Simulation summary

Compound & Symmetry & Case & Functional & Remark & Result \\
\hline
amorphous GaZnO_x (Ga/Zn = 2/1) & - & Zn atom (bonded to 3 O; 2.93 Å from the defect) at interstitial H (charge +1; as a hydroxyl; nearest metals Ga at 2.3 Å, Ga at 2.5 Å, Ga at 2.5 Å, Ga at 2.7 Å and Zn at 2.8 Å) & r2SCAN meta-GGA & not checked against measurements; a learned potential made the glass; includes a lasting rearrangement of the glass; without the cell's charged background, about 0.2 eV higher per unit of positive charge; with the core hole its sign may differ & initial-state contribution to the Zn 1s binding energy shift from the average over Zn atoms in the defect-free film 0.51 eV; Zn 1s BE shift (initial state only, same atom, defective minus pristine) -0.03 eV \\
α-quartz SiO$_2$ & - & P-on-Si substitution paired with a Mg-on-Si substitution, net spin 1 μB at charge -2 and 0 μB at charge -3 & r2SCAN meta-GGA & one charge is never the lowest (negative U); the pair isn't bound at some charges; an unsure charge correction; one vibration describes it poorly; such barriers missed their lab check, and real ones can be far lower & classical barrier for electron capture at charge state -2 (configuration-coordinate diagram) 0.71 eV; ΔE$_b$ for e⁻ capture (Marcus), initial charge state -2 0.32 eV; Marcus hole-capture barrier, q = -3 0.96 eV \\
gas-phase conversion of SiHI$_2$OCH$_3$ to SiI$_2$(OCH$_3$)$_2$ via protonolysis by CH$_3$OH with release of H$_2$ & - & - & transition-state theory with Eckart tunneling on ωB97M-V//ωB97X-D3(BJ) & this method missed its lab check on rates & log₁₀ of the rate coefficient in cm³ molecule⁻¹ s⁻¹ at 100 °C in the high-pressure limit -29.7; log₁₀ of the rate coefficient in cm³ molecule⁻¹ s⁻¹ at 200 °C in the high-pressure limit -26.7; log₁₀ of the rate coefficient in cm³ molecule⁻¹ s⁻¹ at 300 °C in the high-pressure limit -24.7; log₁₀ of the rate coefficient in cm³ molecule⁻¹ s⁻¹ at 400 °C in the high-pressure limit -23.2 \\
(0001) surface of β-Si$_3$N$_4$ with NH$_2$ and NH coverages of 6.0 and 6.0 nm⁻² & - & surface N atom (bonded to 2 H and Si, and to Hf of the adsorbate; donating an H bond to N; level with the adsorbate-free surface's top heavy atom; one of 2 alike) beside the adsorbed product of the step Hf-N-H* + TiCl4 → Hf-N-TiCl3* + HCl (earlier: HfCl4 binds at N-H and loses Cl as HCl, then NH3 replaces the grafted group's Cl with NH2, releasing HCl (three times)), coverage 0.67 per nm² & r²SCAN ΔSCF on r²SCAN+rVV10 geometries & its lab check passed, but had no case like this; the product may have lower forms & N 1s binding energy (referenced to the vacuum level of the adsorbate-free surface, calibrated to one measured line) 402.21 eV; ΔE$_B$(N 1s) relative to the substrate line 1.79 eV; N 1s XPS shift due to initial-state effects, measured from the substrate's own peak 1.15 eV; N 1s core-level shift from the substrate line (final-state part only) 0.64 eV \\
the gas-phase silylation ZrF4 + SiHCl3 → Zr(SiCl3)F3 + HF & - & - & PW6B95-D3(BJ)//ωB97X-D3(BJ) & not checked against measurements; DFT didn't confirm the whole path & ΔH$_{TS}$ (298 K, singlet, step 1 of 2, vs. separated reactants) 159.8 kJ mol⁻¹ \\
Sn–O bond cleavage in Sn(OH)-OSnOH (a cluster model of SnO) by HF together with H$_3$O⁺ in aqueous solution & - & 3 further explicit waters, etchant at 1 mol/L, its parts already together, a path on which the metal first binds the new group & ωB97M-V/C-PCM//B3LYP-D4 & this method missed its lab check; the change with temperature is unreliable; rough, as its top isn't a saddle; the metal has fewer neighbors than in many solids, so may react far more easily than its film; the metal may hold too few waters; ωB97M-V's barriers on metals are below measured ones; forms with a further bridge, which can be much lower, were left out & log10 k (Eyring, per bond, k in s⁻¹, 80 °C, 1 M preassociated etchant) 7.0 \\
tetragonal BaTiO3 & P4mm & interstitial Ar, with the pure elements as reservoirs & rev-vdW-DF2 with HSE06 band edges & the perfect host is probably unstable at 0 K; a lower state may be missing; the guest may have taken a host atom's site; not checked against measurements & formation energy with the Fermi level at midgap 6.38 eV; most stable charge state with the Fermi level at midgap 2 e \\
w-AlN & - & nitrogen–aluminum divacancy, net spin 0 μB at charge 0 and 1 μB at charge -1 & DD-r²SCAN & a lower electronic state was found; such values missed their lab check & full width at half maximum of the emission band at 0 K for electron capture at charge 0 0.56 eV; free-to-bound emission linewidth at 0 K (hole capture in charge state -1) 0.51 eV \\